Calculations on Sc2SbP (space group P63/mmc) with r2SCAN yield an elastic constant C$_{11}$ of 134 GPa, an elastic constant C$_{12}$ of 48.5 GPa, an elastic constant C$_{13}$ of 64.2 GPa, an elastic constant C$_{33}$ of 148 GPa and an elastic constant C$_{44}$ of 73.3 GPa.